With r2SCAN+rVV10, we obtain for Cl6 Li1 Ti2 (P-1) a highest magnetic moment on any atom of 1.14 μB, a saturation magnetic polarisation J<sub>s</sub> of 0.18 T and a lowest energy among non-FM spin configurations, referenced to FM of 4 meV per magnetic atom. Calculations on Co1 Cr1 O4 Rb2 (I-4) with DFT (PBE) yield a highest magnetic moment on any atom of 2.10 μB, a saturation magnetic polarisation J<sub>s</sub> of 0.09 T and a magnitude of the spin polarisation of the Fermi-level density of states of 100 %. With r2SCAN+U, we obtain for Co1 Cr1 Li1 O7 P1 (P1) a highest magnetic moment on any atom of 2.56 μB, a saturation magnetic polarisation J<sub>s</sub> of 0.00 T and a lowest energy among non-FM spin configurations, referenced to FM of -2.4 meV per magnetic atom. With DFT (r2SCAN), we obtain for Co1 F6 Hf1 (Fm-3m) a highest magnetic moment on any atom of 2.64 μB, a saturation magnetic polarisation J<sub>s</sub> of 0.00 T and a lowest energy among non-FM spin configurations, referenced to FM of -2 meV per magnetic atom. With DFT (r2SCAN), we obtain for Co4 Fe1 Pr1 (P-6m2) (remark: 4f moments left out) a highest magnetic moment on any atom of 2.91 μB, a saturation magnetic polarisation J<sub>s</sub> of 1.20 T, a magnitude of the spin polarisation of the Fermi-level density of states of 54 % and a lowest energy among non-FM spin configurations, referenced to FM of 73 meV per magnetic atom. Calculations on Ba2 Fe1 Nd1 O5 (Ima2) with r2SCAN+U (remark: 4f moments left out) yield a highest magnetic moment on any atom of 3.67 μB, a saturation magnetic polarisation J<sub>s</sub> of 0.00 T and a lowest energy among non-FM spin configurations, referenced to FM of -7 meV per magnetic atom. With DFT (r2SCAN), we obtain for Ba1 O6 Sr1 Tc2 (P4/mmm) a highest magnetic moment on any atom of 1.45 μB, a saturation magnetic polarisation J<sub>s</sub> of 0.00 T and a lowest energy among non-FM spin configurations, referenced to FM of -420 meV per magnetic atom. With DFT (r2SCAN), we obtain for Yb2PtS4 (Cmmm) (remark: the magnetic order is undecided) a highest magnetic moment on any atom of 0.25 μB, a saturation magnetic polarisation J<sub>s</sub> of 0.00 T, a magnitude of the spin polarisation of the Fermi-level density of states of 0.0 % and a lowest energy among non-FM spin configurations, referenced to FM of -2 meV per magnetic atom. With DFT (r2SCAN), we obtain for NaCrO2 (I-4) a highest magnetic moment on any atom of 2.86 μB, a saturation magnetic polarisation J<sub>s</sub> of 0.70 T and a lowest energy among non-FM spin configurations, referenced to FM of 11 meV per magnetic atom. With r2SCAN+U, we obtain for Cr1 Mn1 O4 (Imma) (remark: the magnetic order is undecided) a highest magnetic moment on any atom of 2.73 μB, a saturation magnetic polarisation J<sub>s</sub> of 0.87 T, a magnitude of the spin polarisation of the Fermi-level density of states of 100 % and a lowest energy among non-FM spin configurations, referenced to FM of 4 meV per magnetic atom. As measured, Mn0.5Cr0.5O2 (alloy, orthorhombically distorted rutile, CaCl2 type, Pnnm) has a saturation moment per atom of 0.107 μB. With DFT (r2SCAN), we obtain for BaMo3O3N2 (P-4m2) a highest magnetic moment on any atom of 0.69 μB, a saturation magnetic polarisation J<sub>s</sub> of 0.00 T, a magnitude of the spin polarisation of the Fermi-level density of states of 0.0 % and a lowest energy among non-FM spin configurations, referenced to FM of -91 meV per magnetic atom. With r2SCAN+rVV10, we obtain for Bi1 Ce4 I1 O4 (P4/mmm) a highest magnetic moment on any atom of 0.89 μB, a saturation magnetic polarisation J<sub>s</sub> of 0.22 T, a magnitude of the spin polarisation of the Fermi-level density of states of 100 % and a lowest energy among non-FM spin configurations, referenced to FM of 3 meV per magnetic atom.